At the perturbation theory (r2SCAN) level, AuAlTe2 (Ibam) (temperature: 600, bands: hse06, carriers: electrons, doping: 19) shows a high-frequency dielectric constant ε_∞ used in the AMSET calculation of 8.3. At the perturbation theory (r2SCAN) level, NaInSb3As (#62) (temperature: 600, bands: hse06, carriers: electrons, doping: 19) shows a high-frequency dielectric constant ε_∞ used in the AMSET calculation of 12.4. According to perturbation theory (r2SCAN), Hf2ZrN4 (#63) has a high-frequency dielectric constant ε_∞ used in the AMSET calculation of 10.7. At the perturbation theory (r2SCAN) level, Sn2As3P (Imm2) (temperature: 900, bands: hse06, carriers: holes, doping: 19) shows a high-frequency dielectric constant ε_∞ used in the AMSET calculation of 14.8. According to perturbation theory (r2SCAN), Cu3TaTe4 (P-43m) (temperature: 600, bands: hse06, carriers: electrons, doping: 19) has a high-frequency dielectric constant ε_∞ used in the AMSET calculation of 8.4. At the perturbation theory (r2SCAN) level, RbGe3As3 (#62) (temperature: 300, bands: hse06, carriers: holes, doping: 19) shows a high-frequency dielectric constant ε_∞ used in the AMSET calculation of 8.4. According to perturbation theory (r2SCAN), NaAlSn5 (#1) (temperature: 900, bands: hse06, carriers: holes, doping: 19) has a high-frequency dielectric constant ε_∞ used in the AMSET calculation of 16.5. At the perturbation theory (r2SCAN) level, NaSrHgBi (#216) (temperature: 300, bands: hse06, carriers: holes, doping: 19) shows a high-frequency dielectric constant ε_∞ used in the AMSET calculation of 21.5. At the perturbation theory (r2SCAN) level, KInSb3P (#11) shows a high-frequency dielectric constant ε_∞ used in the AMSET calculation of 10.3. According to perturbation theory (r2SCAN), GaPON2 (P21) (temperature: 300, bands: hse06, carriers: electrons, doping: 19) has a high-frequency dielectric constant ε_∞ used in the AMSET calculation of 3.5. At the perturbation theory (r2SCAN) level, ScGeAsTe4 (#62) (temperature: 900, bands: hse06, carriers: holes, doping: 19) shows a high-frequency dielectric constant ε_∞ used in the AMSET calculation of 22.0. According to perturbation theory (r2SCAN), SrY2Te4 (P2/m) has a high-frequency dielectric constant ε_∞ used in the AMSET calculation of 6.8. According to perturbation theory (r2SCAN), Ga2Te5 (#14) has a high-frequency dielectric constant ε_∞ used in the AMSET calculation of 13.6. According to perturbation theory (r2SCAN), CdAsP (#24) (temperature: 600, bands: hse06, carriers: holes, doping: 19) has a high-frequency dielectric constant ε_∞ used in the AMSET calculation of 11.1. At the perturbation theory (r2SCAN) level, InGa5N6 (Pmc21) (temperature: 300, bands: hse06, carriers: holes, doping: 19) shows a high-frequency dielectric constant ε_∞ used in the AMSET calculation of 5.8. According to perturbation theory (r2SCAN), Sc2TeS2 (Immm) (temperature: 300, bands: hse06, carriers: electrons, doping: 19) has a high-frequency dielectric constant ε_∞ used in the AMSET calculation of 8.9. At the perturbation theory (r2SCAN) level, LaNiBi (F-43m) (temperature: 900, bands: hse06, carriers: electrons, doping: 19) shows a high-frequency dielectric constant ε_∞ used in the AMSET calculation of 20.7. At the perturbation theory (r2SCAN) level, InSbTe (#62) (temperature: 600, bands: hse06, carriers: electrons, doping: 19) shows a high-frequency dielectric constant ε_∞ used in the AMSET calculation of 11.8. At the perturbation theory (r2SCAN) level, Lu2Y2C3 (I213) (temperature: 600, bands: hse06, carriers: holes, doping: 19) shows a high-frequency dielectric constant ε_∞ used in the AMSET calculation of 13.7. At the perturbation theory (r2SCAN) level, Ba2HgTe3 (#62) (temperature: 900, bands: hse06, carriers: holes, doping: 19) shows a high-frequency dielectric constant ε_∞ used in the AMSET calculation of 7.5. At the perturbation theory (r2SCAN) level, Ba3(AsO4)2 (#166) (temperature: 900, bands: hse06, carriers: electrons, doping: 19) shows a high-frequency dielectric constant ε_∞ used in the AMSET calculation of 3.3. According to perturbation theory (r2SCAN), CsCu2NbTe4 (#5) (temperature: 300, bands: hse06, carriers: electrons, doping: 19) has a high-frequency dielectric constant ε_∞ used in the AMSET calculation of 7.2. According to perturbation theory (r2SCAN), Ag2SiTe3 (Cmc21) (temperature: 600, bands: hse06, carriers: holes, doping: 19) has a high-frequency dielectric constant ε_∞ used in the AMSET calculation of 10.2. According to perturbation theory (r2SCAN+U), CuSeCl5 (#5) (temperature: 300, bands: hse06, carriers: electrons, doping: 19) has a high-frequency dielectric constant ε_∞ used in the AMSET calculation of 6.0. At the perturbation theory (r2SCAN) level, ZnSb2 (#14) (temperature: 600, bands: hse06, carriers: electrons, doping: 19) shows a high-frequency dielectric constant ε_∞ used in the AMSET calculation of 14.0. According to perturbation theory (r2SCAN), KGaAs4 (#62) (temperature: 900, bands: hse06, carriers: holes, doping: 19) has a high-frequency dielectric constant ε_∞ used in the AMSET calculation of 9.3. At the perturbation theory (r2SCAN) level, Cu2WO4 (#2) shows a high-frequency dielectric constant ε_∞ used in the AMSET calculation of 6.5. According to perturbation theory (r2SCAN), Se5S (C2) (temperature: 600, bands: hse06, carriers: holes, doping: 19) has a high-frequency dielectric constant ε_∞ used in the AMSET calculation of 9.3. According to perturbation theory (r2SCAN), MgAgSb (I-4c2) (temperature: 900, bands: hse06, carriers: holes, doping: 19) has a high-frequency dielectric constant ε_∞ used in the AMSET calculation of 20.5. According to perturbation theory (r2SCAN), Cu2SiTe3 (#9) (temperature: 600, bands: hse06, carriers: electrons, doping: 19) has a high-frequency dielectric constant ε_∞ used in the AMSET calculation of 14.6. According to perturbation theory (r2SCAN), ZrRuTe (#216) (temperature: 900, bands: hse06, carriers: holes, doping: 19) has a high-frequency dielectric constant ε_∞ used in the AMSET calculation of 15.7. At the perturbation theory (r2SCAN) level, spinel CdIn2Se4 (#227) (temperature: 600, bands: hse06, carriers: holes, doping: 19) shows a high-frequency dielectric constant ε_∞ used in the AMSET calculation of 8.0.